compound  symmetry  theory  remark  E_f [eV atom⁻¹]
Rb2Cd2OSe2  C2/m  r2SCAN+D4  doubtful: it includes the strain energy of another functional's geometry  -1.18
Rb2LaBiTe2S2  P2/m  BLYP  -  -1.23
CsClF  I4/mmm  SG4  -  -1.80
Mg2Cd2ZnS5  Cm  r2SCAN+D3(BJ)-ATM  doubtful: it includes the strain energy of another functional's geometry  -1.22
strontium lead oxide Sr3PbO4  Pm-3m  PBEsol  -  -2.38
calcium magnesium rhodium nitride Ca3MgRh4N4  I-42m  PBEsol  -  -0.56
lutetium gallium oxide LuGaO3  Imma  r2SCAN  -  -2.93
intermetallic SnAuAgIn  I-4m2  r2SCAN-L  -  0.04
intermetallic CaAl3Zn  I4mm  r2SCAN  -  -0.32
iron rhodium silicide FeRhSi2  P4/mmm  HSE06  -  -0.36
PdPtAgZn  I4/mmm  HSE06  -  -0.44
indium gallium aluminum antimonide In2Ga4AlSb7  Imm2  AM05  doubtful: it includes the strain energy of another functional's geometry  -0.10
KCdF2Br  P4/mmm  PET-MAD-S 1.6 (machine-learned potential)  -  -2.24
Sc2SbO2  I4/mmm  MACE-MPA-0 (machine-learned potential)  -  -2.67
intermetallic Ba4LiZn  P4/mmm  r2SCAN+SOC  -  -0.05
Zr2PSeS  P2/m  PET-OMat-S (machine-learned potential)  doubtful: it includes the strain energy of another functional's geometry  -1.44